DFT results

Calculations on Ir10CoAu in C2/m with OFR2 yield a formation energy of 0.16 eV/atom. With MACE-MPA-0+D3(BJ) (machine-learned potential), we obtain for CdHg2SeO6 in P-1 a formation energy of -0.85 eV/atom. With HSE06, we obtain for MgCu2In in P6_3/mmc (remark: doubtful: it includes the strain energy of another functional's geometry) a formation energy of -0.13 eV/atom. Calculations on InB3P2As2 in Amm2 with SevenNet-l3i5 (machine-learned potential) yield a formation energy of 0.13 eV/atom.